At the RPBE level, the H2S/ZrN(100) adsorption system with a bare substrate (coverage 0.73 per nm², intact) (remark: the program warned about an electronic state; at best metastable, as a reacted form is lower in r2SCAN+rVV10) shows a length of the shortest adsorbate-to-surface S-Zr bond of 2.99 angstrom.
According to rev-vdW-DF2, one Mn atom on a free-standing 1H-NbS2 monolayer with a top-bottom S vacancy pair at the closest possible separation (at the transition state for passing through) has a sheet distortion energy (E_dist) of 1.54 eV.
At the r2SCAN+rVV10 level, the reaction Mo(NtBu)2(NMe2)2 → Mo(NtBu)2(NMe2)* + NMe2* (Mo(NtBu)2(NMe2)2 = bis(tert-butylimido)bis(dimethylamido)molybdenum) at a full inhibitor layer of ethanol (bound by EtOH → C2H5O* + ½ H2; 6.7 per nm²) on bare W(110) (1.48 nm² cell) (remark: an unconfirmed saddle; the inhibitors move aside, over an unknown barrier) shows a net Bader charge of the reacting W atom at the TS of 0.45 e, a net Bader charge of the reacting Mo atom at the TS of 2.01 e and a net Bader charge of the reacting N atom at the TS of -1.13 e.
According to scalar-relativistic r2SCAN, an isolated Rb⁰–In⁰ atom pair (lowest electronic state found) has an energy gap between the two lowest electronic configurations found at 0.3 Å of 0.82 eV, an energy gap between the two lowest electronic configurations found at 0.35 Å of 0.44 eV, an energy gap between the two lowest electronic configurations found at 0.4 Å of 0.32 eV, an energy gap between the two lowest electronic configurations found at 0.45 Å of 0.04 eV, an energy gap between the two lowest electronic configurations found at 0.5 Å of 0.20 eV and an energy gap between the two lowest electronic configurations found at 0.6 Å of 0.39 eV.
According to HSE06-D3//r2SCAN+rVV10, acetic acid adsorbed on bare monoclinic WO3(001) (coverage 0.92 per nm², intact) has an adsorption energy (negative if bound) of -1.24 eV.
According to HSE06 ΔSCF, an O atom (bonded to 2 Si at 1.62 to 1.63 Å with an angle of 135°; 6.1 Å into the amorphous SiO2 from the interface) in a stack of a-Al2O3 on a-SiO2 (remark: atoms' shifts narrowly missed their lab check; one small model of the interface; includes this model's interface dipole) has an O 1s CLS vs. mean BE inside a-Al2O3 of 0.68 eV.
At the r2SCAN-D4//ωB97X-D3(BJ) level, the gas-phase dissociative electron attachment e⁻ + AsF2Br → AsF2⁻ + Br (remark: not checked against measurements) shows a thermochemical threshold Eth(0 K) of 1.93 eV.
According to RPA@PBEsol//r2SCAN+rVV10, Mo(CO)6 on Si(100)-(2×1) with each dimer atom capped by a single Cl (coverage 0.85 per nm², intact) (remark: not checked against measurements) has an adsorption energy (negative if bound) of -0.28 eV.